With r²SCAN+SOC, we obtain for the (110) HfTi2AlN surface (#63) (11.9 Å film) (remark: doubtful: it includes the strain energy of another functional's geometry) a specific surface energy of 2.45 J m⁻². Calculations on a neutral lanthanum vacancy (VLa) in CaMg5La2 (#12) (32-atom cell, from the pure elements) with r²SCAN+rVV10 (remark: doubtful: it includes the strain energy of another functional's geometry) yield an energy of formation of 2.01 eV. Calculations on the (100) Nb5Au surface (#65) (9.2 Å film) with SevenNet-l3i5 (machine-learned potential) yield a specific surface energy of 1.50 J m⁻². Calculations on KRbAsOF5 (#44) with SevenNet-l3i5 (machine-learned potential) yield a heat of formation of -2.38 eV per atom. Calculations on In7P4As3 (Cm) with PET-MAD-S 1.6 (machine-learned potential) yield an arithmetic mean of the Voigt and Reuss shear moduli of 27.42 GPa, an E_Hill of 71.53 GPa, a Hill-averaged Poisson ratio of 0.304 and a hardness (Vickers, empirical estimate) of 4.141 GPa. With DFT-HSE06, we obtain for HfVO4 (C2/m) a calculated largest energy gap near the Fermi level of 3.082 eV, a calculated energy separation between the highest filled and lowest empty states of 3.082 eV and a maximum site-projected spin moment of 0.793 μ_B. With DFT-r2SCAN, we obtain for O substituting for C (site 2 of 2) in Ta4AlC3 (P63/mmc) (16.7% O) (remark: doubtful: the cells may differ in a second way, such as a distortion that only some of them made, so their differences needn't come from the stated change) a mean distance between the dopant and its 6 nearest neighbours of 2.332 Å and a per-atom volume change ΔV/V_0 of -0.249 %. Calculations on a two-dimensional structure of HgGaTeI (#156) (3 layers) with r²SCAN+rVV10 yield a calculated minimum direct band gap of 0.697 eV. Calculations on the (11-20) surface of HfTaVC2 (R3m) (4.7 Å film) with PBEsol+DMFT yield a largest local d moment surviving at long times in the paramagnet of 0.145 μ_B and a largest unscreened (instantaneous) d-shell local moment of 1.769 μ_B. Calculations on a copper-for-cadmium substitution (CuCd) in Pb5CdS6 (#164) (1 in 4) with DFT-PBEsol yield a calculated largest energy gap near the Fermi level of 0.251 eV and a calculated energy separation between the highest filled and lowest empty states of 0.000 eV. With DFT-HSE06, we obtain for Co2Ni3Pt5Cu6 (#1) a magnetic moment of 0.52 μB per atom. Calculations on a mercury-for-aluminum substitution (HgAl) in Ga3AlPAs3 (#25) (1 in 4) with r²SCAN+SOC (remark: doubtful) yield a substitution energy E_sub of 2.06 eV.